- Cd2HgS2Se in P3m1: PBEsol calculated gap between filled and empty levels 0.000 eV, calculated widest gap near the Fermi level 0.285 eV
- As₃SbSeTe₅ in P1, No. 1, I at the Te position (site 4 of 5), substituted fraction x = 1/15: PW91 calculated gap between filled and empty levels 0.000 eV
- Pb₄SnSe₅ in R-3m, No. 166, Sb at the Pb position (site 1 of 2), Sb doping level: 8.33%: PBE calculated gap between filled and empty levels 0.000 eV
- InGa₂As₃ in Pm, No. 6, neutral O interstitial, simulation box of 24 atoms: WC calculated gap between filled and empty levels 0.085 eV
- Hf₂TiS₃Se₃ in P3m1, No. 156: r2SCAN+rVV10 calculated gap between filled and empty levels 0.102 eV
- Zn2HgSeTe2 in P3m1, neutral Zn-on-Hg antisite, 24-atom cell: PBEsol calculated gap between filled and empty levels 0.000 eV
- BiTeCl (bismuth telluride chloride) in P6₃mc, No. 186, neutral Cl vacancy, (0001) biaxial strain ε = +1.6% (indexed on the ordered crystal's axes), 24 atoms per cell: HSE06 calculated gap between filled and empty levels 0.000 eV
- ReSTe in I-4m2, neutral Re-on-S antisite, 24-atom cell: PBEsol (remark: doubtful: the moment doesn't fit the electron count, so bands are partly filled on this k-mesh) calculated gap between filled and empty levels 0.000 eV
- Sr₂GaSbO₆ in P4/mbm, No. 127, neutral O vacancy (next to 1 Ga and 1 Sb), simulation box of 40 atoms: PBEsol calculated gap between filled and empty levels 1.659 eV
- InGa2N3 in P3m1, Ge substituting for Ga (site 4 of 4), 25% Ge: AM05 calculated gap between filled and empty levels 0.000 eV
- ordered Ga₀.₅Al₀.₅As₀.₅Sb₀.₅ in Pmm2, No. 25: PBE+D3(BJ) calculated gap between filled and empty levels 0.119 eV
- CdHg₂Te₃ in P3m1, No. 156, I at the Te position (next to 4 Hg), substituted fraction x = 1/12: PBE calculated gap between filled and empty levels 0.000 eV